Simulation summary

formula & system & theory & net spin on all the B atoms [electrons] & net spin on all the C atoms [electrons] & net spin on all the N atoms [electrons] & net spin on all the S atoms [electrons] \\
\hline
c-boron nitride & C_N-S_N associate, charge +1, spin 1/2, about Cs symmetry & HSE06 & 0.21 & 0.36 & 0.34 & 0.09 \\